RPBE ΔSCF on r2SCAN+rVV10 geometries run on clean (010) face of orthorhombic NiSi (Pnma, shortest axis b), surface Ni atom (bonded to H and 4 Si, and to Si of the adsorbate; 0.3 Å above the adsorbate-free surface's top heavy atom) beside intact adsorbed SiH(NMe2)3, surface coverage 0.89 nm⁻² (remark: its lab check passed, but had no case like this; the thin slab distorts; the surface is metastable, as it has a lower form; its calibration, in a metal, may not carry over; at best metastable, as a reacted form is lower) finished: core-level Ni 2p3/2 binding energy (from the Fermi level, calibrated to one measured line) = 853.74 eV
rev-vdW-DF2 run on HCO adsorbed on δ-Ni2Si(100) (b < a < c setting) with Ni termination finished: shortest bond from adsorbate C to surface Ni = 1.86 Å, shortest bond from adsorbate O to surface Ni = 1.97 Å, C-H bond length within the adsorbate = 1.12 Å, C-O bond length within the adsorbate = 1.25 Å